Calculated properties

Compound & Symmetry & Functional & Result \\
\hline
Nb$_{3}$O$_{7}$F & Pnma & r2SCAN & mean Bader basin volume V$_{Bader}$ of Nb 9.4 Å3; mean Bader basin volume V$_{Bader}$ of O 15.6 Å3; mean Bader basin volume V$_{Bader}$ of F 16.4 Å3 \\
CrLi$_{4}$SbPo$_{2}$O$_{12}$ & P1 & r2SCAN & mean Bader basin volume V$_{Bader}$ of Li 3.0 Å3; mean Bader basin volume V$_{Bader}$ of Cr 6.3 Å3; mean Bader basin volume V$_{Bader}$ of Sb 9.2 Å3; mean Bader basin volume V$_{Bader}$ of Po 15.3 Å3; mean Bader basin volume V$_{Bader}$ of O 13.8 Å3 \\
La2Te3 & Pnma & r2SCAN+rVV10 & mean Bader basin volume V$_{Bader}$ of La 23.4 Å3; mean Bader basin volume V$_{Bader}$ of Te 41.4 Å3 \\
scandium bismuth selenide Sc$_{3}$Bi$_{2}$Se & C2/m & r2SCAN+rVV10 & mean Bader basin volume V$_{Bader}$ of Sc 12.4 Å3; mean Bader basin volume V$_{Bader}$ of Bi 39.0 Å3; mean Bader basin volume V$_{Bader}$ of Se 31.8 Å3 \\
strontium yttrium selenide SrY$_{5}$Se$_{6}$ & C2/m & r2SCAN+rVV10 & mean Bader basin volume V$_{Bader}$ of Sr 17.7 Å3; mean Bader basin volume V$_{Bader}$ of Y 16.3 Å3; mean Bader basin volume V$_{Bader}$ of Se 32.3 Å3 \\
CaTa$_{2}$Rh$_{3}$ intermetallic & P4/mmm & r2SCAN & mean Bader basin volume V$_{Bader}$ of Ca 13.9 Å3; mean Bader basin volume V$_{Bader}$ of Ta 13.4 Å3; mean Bader basin volume V$_{Bader}$ of Rh 21.9 Å3 \\
CsAuS$_{2}$O$_{8}$ & P2$_{1}$/c & r2SCAN & mean Bader basin volume V$_{Bader}$ of Cs 36.6 Å3; mean Bader basin volume V$_{Bader}$ of Au 18.4 Å3; mean Bader basin volume V$_{Bader}$ of S 3.7 Å3; mean Bader basin volume V$_{Bader}$ of O 16.2 Å3 \\
Ag$_{9}$Zn$_{2}$Ga intermetallic & P4/mmm & r2SCAN & mean Bader basin volume V$_{Bader}$ of Ag 17.4 Å3; mean Bader basin volume V$_{Bader}$ of Zn 13.8 Å3; mean Bader basin volume V$_{Bader}$ of Ga 15.5 Å3 \\
Y2WCoSi2C & Cm & r2SCAN & mean Bader basin volume V$_{Bader}$ of Y 14.8 Å3; mean Bader basin volume V$_{Bader}$ of W 18.4 Å3; mean Bader basin volume V$_{Bader}$ of Co 13.9 Å3; mean Bader basin volume V$_{Bader}$ of Si 20.1 Å3; mean Bader basin volume V$_{Bader}$ of C 13.6 Å3 \\
cesium erbium silver telluride CsEr$_{2}$Ag$_{3}$Te$_{5}$ & Cmcm & r2SCAN+rVV10 & mean Bader basin volume V$_{Bader}$ of Cs 36.8 Å3; mean Bader basin volume V$_{Bader}$ of Ag 22.9 Å3; mean Bader basin volume V$_{Bader}$ of Er 17.0 Å3; mean Bader basin volume V$_{Bader}$ of Te 39.3 Å3 \\
Am2O3 & P-3m1 & r2SCAN & mean Bader basin volume V$_{Bader}$ of Am 17.5 Å3; mean Bader basin volume V$_{Bader}$ of O 12.9 Å3 \\
TaVPt$_{2}$ intermetallic & Cmmm & r2SCAN & mean Bader basin volume V$_{Bader}$ of Ta 13.2 Å3; mean Bader basin volume V$_{Bader}$ of V 10.3 Å3; mean Bader basin volume V$_{Bader}$ of Pt 19.0 Å3 \\
CeNi$_{4}$Cd intermetallic & F$\bar{4}$3m & r2SCAN & mean Bader basin volume V$_{Bader}$ of Ce 17.5 Å3; mean Bader basin volume V$_{Bader}$ of Ni 13.0 Å3; mean Bader basin volume V$_{Bader}$ of Cd 16.6 Å3 \\
ZrCuCsTe$_{2}$S & Cmcm & r2SCAN+rVV10 & mean Bader basin volume V$_{Bader}$ of Cs 35.2 Å3; mean Bader basin volume V$_{Bader}$ of Cu 13.9 Å3; mean Bader basin volume V$_{Bader}$ of Zr 14.3 Å3; mean Bader basin volume V$_{Bader}$ of Te 40.6 Å3; mean Bader basin volume V$_{Bader}$ of S 26.1 Å3 \\
SrAu$_{2}$GaSn intermetallic & P4/nmm & r2SCAN & mean Bader basin volume V$_{Bader}$ of Sr 19.5 Å3; mean Bader basin volume V$_{Bader}$ of Au 27.7 Å3; mean Bader basin volume V$_{Bader}$ of Ga 16.3 Å3; mean Bader basin volume V$_{Bader}$ of Sn 24.7 Å3 \\
barium copper arsenide BaCu$_{4}$As$_{2}$ & Cmmm & r2SCAN & mean Bader basin volume V$_{Bader}$ of Ba 26.4 Å3; mean Bader basin volume V$_{Bader}$ of Cu 13.5 Å3; mean Bader basin volume V$_{Bader}$ of As 24.5 Å3 \\
In$_{2}$Ga$_{2}$Sn intermetallic & P4/mbm & r2SCAN & mean Bader basin volume V$_{Bader}$ of In 24.7 Å3; mean Bader basin volume V$_{Bader}$ of Ga 20.5 Å3; mean Bader basin volume V$_{Bader}$ of Sn 27.9 Å3 \\
Mg$_{8}$IrPt$_{2}$ intermetallic & C2/m & r2SCAN & mean Bader basin volume V$_{Bader}$ of Mg 6.7 Å3; mean Bader basin volume V$_{Bader}$ of Ir 52.9 Å3; mean Bader basin volume V$_{Bader}$ of Pt 46.1 Å3 \\
DyMn$_{12}$ intermetallic & I$\bar{4}$m2 & r2SCAN & mean Bader basin volume V$_{Bader}$ of Dy 17.3 Å3; mean Bader basin volume V$_{Bader}$ of Mn 15.8 Å3 \\
Ti$_{5}$Fe$_{4}$Ir intermetallic & P4/mmm & r2SCAN & mean Bader basin volume V$_{Bader}$ of Ti 9.8 Å3; mean Bader basin volume V$_{Bader}$ of Fe 16.7 Å3; mean Bader basin volume V$_{Bader}$ of Ir 21.1 Å3 \\
Ni$_{5}$Rh$_{5}$Ir$_{2}$ intermetallic & C2/m & r2SCAN & mean Bader basin volume V$_{Bader}$ of Ni 10.1 Å3; mean Bader basin volume V$_{Bader}$ of Rh 13.9 Å3; mean Bader basin volume V$_{Bader}$ of Ir 15.7 Å3 \\
TiRh$_{4}$Zn$_{2}$In intermetallic & P4/mmm & r2SCAN & mean Bader basin volume V$_{Bader}$ of Ti 9.0 Å3; mean Bader basin volume V$_{Bader}$ of Rh 17.4 Å3; mean Bader basin volume V$_{Bader}$ of Zn 11.2 Å3; mean Bader basin volume V$_{Bader}$ of In 14.0 Å3 \\
Zr$_{2}$Ta$_{3}$Ru intermetallic & P6$_{3}$/mmc & r2SCAN & mean Bader basin volume V$_{Bader}$ of Zr 15.7 Å3; mean Bader basin volume V$_{Bader}$ of Ta 20.2 Å3; mean Bader basin volume V$_{Bader}$ of Ru 23.6 Å3 \\
Sr$_{3}$In$_{7}$Ga$_{2}$ intermetallic & Cmmm & r2SCAN & mean Bader basin volume V$_{Bader}$ of Sr 21.0 Å3; mean Bader basin volume V$_{Bader}$ of In 31.3 Å3; mean Bader basin volume V$_{Bader}$ of Ga 26.2 Å3 \\
francium copper protactinium selenide FrCuPaSe$_{3}$ & Cmcm & r2SCAN+rVV10 & mean Bader basin volume V$_{Bader}$ of Fr 41.3 Å3; mean Bader basin volume V$_{Bader}$ of Cu 14.9 Å3; mean Bader basin volume V$_{Bader}$ of Pa 21.0 Å3; mean Bader basin volume V$_{Bader}$ of Se 34.5 Å3 \\
BaCoAl$_{4}$ intermetallic & Pmma & r2SCAN & mean Bader basin volume V$_{Bader}$ of Ba 28.2 Å3; mean Bader basin volume V$_{Bader}$ of Co 32.3 Å3; mean Bader basin volume V$_{Bader}$ of Al 15.7 Å3 \\
Zn2TiWO6 & R3 & r2SCAN+U & mean Bader basin volume V$_{Bader}$ of Zn 9.4 Å3; mean Bader basin volume V$_{Bader}$ of Ti 6.9 Å3; mean Bader basin volume V$_{Bader}$ of W 10.8 Å3; mean Bader basin volume V$_{Bader}$ of O 11.7 Å3 \\
barium lanthanum oxide Ba$_{3}$LaO$_{4}$ & I4/mmm & r2SCAN & mean Bader basin volume V$_{Bader}$ of Ba 24.8 Å3; mean Bader basin volume V$_{Bader}$ of La 21.5 Å3; mean Bader basin volume V$_{Bader}$ of O 16.1 Å3 \\
Ag$_{14}$AuZn intermetallic & Amm2 & r2SCAN & mean Bader basin volume V$_{Bader}$ of Ag 17.1 Å3; mean Bader basin volume V$_{Bader}$ of Au 20.2 Å3; mean Bader basin volume V$_{Bader}$ of Zn 13.8 Å3 \\
Ti$_{4}$WCo$_{5}$ intermetallic & P4/mmm & r2SCAN & mean Bader basin volume V$_{Bader}$ of Ti 9.8 Å3; mean Bader basin volume V$_{Bader}$ of W 15.9 Å3; mean Bader basin volume V$_{Bader}$ of Co 15.7 Å3 \\
magnesium nickel aluminum oxide Mg$_{14}$NiAlO$_{16}$ & Pmmm & r2SCAN+U & mean Bader basin volume V$_{Bader}$ of Mg 4.5 Å3; mean Bader basin volume V$_{Bader}$ of Ni 10.9 Å3; mean Bader basin volume V$_{Bader}$ of Al 3.3 Å3; mean Bader basin volume V$_{Bader}$ of O 13.8 Å3 \\
strontium silver tin germanide SrAg$_{2}$SnGe & I4mm & r2SCAN & mean Bader basin volume V$_{Bader}$ of Sr 20.1 Å3; mean Bader basin volume V$_{Bader}$ of Ag 22.7 Å3; mean Bader basin volume V$_{Bader}$ of Sn 28.4 Å3; mean Bader basin volume V$_{Bader}$ of Ge 23.9 Å3 \\